DFT results

Hf₃GaN (Cmcm)
functional: r2SCAN meta-GGA
mean atomic volume: 16.3 Å³/atom

Cs2Pd2Hg (Immm)
functional: r2SCAN meta-GGA
net magnetization: 0.00 Bohr magnetons per atom

LTO La₂CuO₄(110) surface
functional: r2SCAN meta-GGA
surface energy per unit area: 1.04 J/m2

UPu₆O₁₂ (R3̄)
functional: r2SCAN meta-GGA
highest magnetic moment on any atom: 4.19 μ_B
magnetic polarization J: 1.21 T
absolute value of the spin polarization at EF: 100 %
FM stabilisation energy against the most favourable competing order: 6 meV per magnetic atom